First-principles data

RbLi2Sb [Amm2] by r2SCAN meta-GGA -> volume 31.1 Å³ per atom
Hg3SSe2 [I-4m2] by DFT (PBEsol) -> calculated band gap 0.00 eV
W3MoS5Se3 [P3m1], +0.8% uniaxial strain along [11-20] by GFN1-xTB (tight binding) (remark: doubtful: it relaxed to a cell whose proportions differ from the given one's by over 8%) -> volume 17.9 Å³ per atom
Ti4Pt4Pb3Si [Amm2] by WC -> calculated smallest direct gap 0.578 eV